Task: estimate the r2SCAN result for the (001) surface of BaCaGdNbO6 in P222.
Answer: surface energy γ 1.04 J m⁻²